HSE06 predicts that Sc3TiSn2N2 in P3m1 (+1.6% biaxial strain in the (0001) plane, other dimensions held) has a calculated energy band gap of 0.00 eV.

GW (G0W0 from PBEsol) predicts that monoclinic Ba2GeF8 in C2/m has a calculated energy band gap of 9.12 eV.

r²SCAN predicts that hexagonal CaPtO3 in P6_322 (remark: doubtful) has a CBM effective mass of 1.79 m0.

r2SCAN-L gives tetragonal FePdAs in P4/nmm (using the FePdP cell parameters) a net spin moment of 0.33 μB/atom.